DFT results

| Compound | Space group | Case | Functional | Input bandgap (HSE06+SOC) [eV] |
|---|---|---|---|---|
| CdSbAs | #33 | temperature: 900, bands: hse06, carriers: electrons, doping: 19 | r²SCAN's bands fitted to HSE06's (with spin-orbit coupling) | 1.04 |
| CuAuAl$_{2}$Te$_{4}$ | #121 | temperature: 600, bands: hse06, carriers: electrons, doping: 19 | r²SCAN's bands fitted to HSE06's (with spin-orbit coupling) | 1.09 |